Calculations on an O atom (bonded to 1 In, 1 Ga and 1 Zn at 1.89 to 2.10 Å) in a-InGaZnO4 at a low density of 5.53 g/cm³ (melt-quench model no. 2, without defects) with r2SCAN meta-GGA (remark: such values missed their lab check; a learned potential made the glass; the sign means little, as η is near 1) yield a ¹⁷O NMR quadrupolar coupling parameter C_Q of 3.77 MHz and an EFG asymmetry parameter η of 0.92.